Computed values

HISS predicts that CrMo<sub>6</sub>Ta (Cmmm, No. 65) has a calculated band gap of 0.00 eV.